Simulation summary

PBEsol gives Ge-site Pb (site 1 of 2) in cubic Fe$_2$AlGe (Pm$\bar{3}$m, no. 221) (substituted fraction x = 1/8) a density of states within about 0.4 eV of the Fermi level of 0.918 states/eV per atom, a spin polarisation near the Fermi level of -15.71 %, a net spin moment of the cell of 2.178 μB and a largest spin moment on one atom of 0.187 μB.
PBEsol gives Sr-site Ba in cubic Sr$_2$MgAg (Fm$\bar{3}$m, no. 225) (substituted fraction x = 1/16) a density of states within about 0.4 eV of the Fermi level of 0.797 states/eV per atom.